Within r²SCAN+rVV10, a 4-monolayer-thick WS2 film stacked as AbA BaB AbA BaB (sites lettered from the bottom, anions in capitals) (remark: not checked against measurements) is found to have a Γ-point valence band edge referenced to the upper vacuum level of -5.360 eV, a contribution of layer 1 from the bottom to the valence band maximum of 10 %, a contribution of layer 2 from the bottom to the valence band maximum of 40 %, a contribution of layer 3 from the bottom to the valence band maximum of 40 %, a contribution of layer 4 from the bottom to the valence band maximum of 10 % and an energy of the conduction band bottom at 0.53 of the Γ-to-K line with the top-side vacuum level set to zero of -4.080 eV.

Within rev-vdW-DF2, a 5-layer stack of WSe2 in AbA BaB CbC BcB CbC stacking (sites lettered from the bottom, anions in capitals) (remark: not checked against measurements) is found to have an absolute VBM position (referenced to the vacuum above) of -5.069 eV and an E_C − E_vac,top of -4.040 eV.

monolayer α-In2Se3 (tetrahedral side down) atop monolayer α-In2Se3 (tetrahedral side up) in the AcBbA BcCaB arrangement (at +2% biaxial strain, sites lettered from the bottom, anions in capitals) was studied in r²SCAN+rVV10 (remark: not checked against measurements; a layer's own planes slip at some shifts, so it may keep its form only by symmetry), where its E_VBM − E_vac(top) at 0.35 of the way from Γ to M equals -6.797 eV, its contribution of layer 1 from the bottom to the valence band maximum equals 93 %, its contribution of layer 2 from the bottom to the valence band maximum equals 7 %, its conduction band minimum at Γ relative to the top vacuum level equals -5.944 eV, its layer-projected weight of the conduction band minimum (CBM) on layer 1 from the bottom equals 47 % and its layer-projected weight of the conduction band minimum (CBM) on layer 2 from the bottom equals 53 %.

Within optB86b-vdW, 4-layer MoS2 with AbA BcB CaC BcB stacking (sites lettered from the bottom, anions in capitals) (remark: not checked against measurements) is found to have an absolute VBM position (referenced to the vacuum above) of -5.494 eV and an E_C − E_vac,top of -4.482 eV.